FeTeSe in Pmn21, +2% biaxial strain in the (001) plane, other dimensions held / PET-OMat-S (machine-learned potential) / E_strain: 12.48 meV per atom / average in-plane stress (tensile positive): 5.060 GPa